First-principles data

As substituting for N next to F substituting for N (As_N–F_N) in α-gallium mononitride (charge +1, spin 1/2, about C1 symmetry, nucleus: N with 4 Ga at 1.92 to 1.96 Å, 3.37 Å from the atom with the most spin, mean of 2 alike) was studied in DD-PBE0 on HSE06 geometries (remark: this charge is never the stable one; the sign means little, as η is near 1), where its e²Qq/h (¹⁴N) equals -0.33 MHz.

Os substituting for Al (Os_Al) in wurtzite aluminium nitride (charge +3, spin 1, about C3v symmetry, nucleus: N with 1 Os at 1.90 Å and 3 Al at 2.01 Å, 1.9 Å from the atom with the most spin) was studied in r2SCAN on HSE06 geometries, where its e²Qq/h (¹⁴N) equals 2.04 MHz and its spin-up minus spin-down electron count in the atom's Voronoi cell equals 0.184 electrons.